First-principles data

Compound & Symmetry & System & Theory & Result \\
\hline
CaAg$_{4}$Al$_{4}$ & I4/m & - & r²SCAN & Im ε$_{inter}$ at ħω = 0.5 eV 9.1; Im ε$_{inter}$ at ħω = 0.75 eV 22; Im ε$_{inter}$ at ħω = 1 eV 33; Im ε$_{inter}$ at ħω = 1.25 eV 43; Im ε$_{inter}$ at ħω = 1.5 eV 40; Im ε$_{inter}$ at ħω = 2 eV 29 \\
Ni$_{2}$CuIn & Pmmn & - & r²SCAN & mean Bader atomic volume of nickel 12.3 Å3; mean Bader atomic volume of copper 12.1 Å3; mean Bader atomic volume of indium 14.9 Å3 \\
C$_{7}$H$_{7}$ClN$_{2}$O$_{3}$ & C2/c & - & r²SCAN+rVV10 & formation energy -0.32 eV per atom \\
Ti3Ru2Sn3 & P-62m & - & r²SCAN & g(E$_{F}$) 0.36 per eV per atom \\
SrZnAs$_{2}$O$_{7}$ & P2$_{1}$/c & - & r²SCAN & per-atom electron population of the occupied O(2p) states 5.1; oxygen 2p band centre (filled states only, valence band top at zero) -2.32 eV \\
RuIr$_{2}$ & Immm & - & r²SCAN & ρλ along the worst axis 4.83 ×10⁻¹⁶ Ω m² \\
La$_{2}$TcO$_{6}$ & P2$_{1}$/c & - & r²SCAN & formation energy -2.79 eV per atom \\
TbZn2 & Imma & - & r²SCAN & avg. Bader charge (Tb) 1.48 e; avg. Bader charge (Zn) -0.74 e \\
MgTi$_{4}$S$_{8}$ & R$\bar{3}$m & - & r²SCAN & C$_{11}$ 144 GPa; C$_{12}$ 22.1 GPa; C$_{13}$ 22.0 GPa; C$_{33}$ 71.5 GPa; C$_{44}$ 24.0 GPa; C$_{14}$ -4.5 GPa \\
ScW$_{2}$Mn$_{9}$ & C2 & - & r²SCAN & mean Bader atomic volume of scandium 11.4 Å3; mean Bader atomic volume of tungsten 19.0 Å3; mean Bader atomic volume of manganese 13.7 Å3 \\
Pd$_{2}$GaTe$_{3}$ & P$\bar{3}$m1 & - & r²SCAN+rVV10 & Im ε$_{inter}$ at ħω = 0.5 eV 54; Im ε$_{inter}$ at ħω = 0.75 eV 57; Im ε$_{inter}$ at ħω = 1 eV 61; Im ε$_{inter}$ at ħω = 1.25 eV 64; Im ε$_{inter}$ at ħω = 1.5 eV 40; Im ε$_{inter}$ at ħω = 2 eV 25 \\
Ag$_{2}$MgGaF$_{7}$ weberite & - & - & r²SCAN & electron effective mass along the a axis 0.52 m0; effective electron mass in the b direction 0.55 m0; electron m* (∥ c) 0.57 m0 \\
La$_{2}$Cu$_{4}$Sn$_{3}$Ge & P$\bar{4}$m2 & 119Sn Mössbauer spectroscopy & r²SCAN & average Mössbauer isomer shift (IS) referenced to CaSnO$_{3}$ or SnO$_{2}$ 1.79 mm/s \\
AgInSeS & Cc & - & r²SCAN+rVV10 & per-atom electron population of the occupied Ag(4d) states 9.8; silver 4d band centre (filled states only, valence band top at zero) -3.12 eV; per-atom electron population of the occupied In(5s) states 1.0; indium 5s band centre (filled states only, valence band top at zero) -6.55 eV; per-atom electron population of the occupied In(5p) states 1.5; per-atom electron population of the occupied Se(4p) states 4.7 \\
cobalt(IV) oxide & C2/m & - & r²SCAN+U+rVV10 & zz component of the Co electric-field-gradient tensor in its principal axis system 12.4 ×10²¹ V/m²; Co-site field-gradient asymmetry parameter 0.79; Co NQCC (absolute value) 126 MHz; highest-frequency Co NQR line 25.3 MHz; zz component of the O electric-field-gradient tensor in its principal axis system -2.58 ×10²¹ V/m²; O-site field-gradient asymmetry parameter 0.00 \\
sarabauite (CaSb$_{10}$O$_{10}$S$_{6}$) & - & - & r²SCAN & ratio of bulk modulus to shear modulus 1.92; P-wave velocity V$_{P}$ 3.11 km/s; shear sound velocity 1.73 km/s; average elastic wave velocity v$_{m}$ 1.92 km/s; Debye temperature T$_{D}$ 209 K; κ$_{min}$ 0.49 W/(m K) \\